- Na4CaCS (space group #187): GGA-PBEsol V/N 21.5 Å3/atom
- W2Mo2S7Se (space group #8), (100)-plane biaxial strain: +1.2%: PET-OMat-S+D3(BJ) (machine-learned potential) V/N 18.2 Å3/atom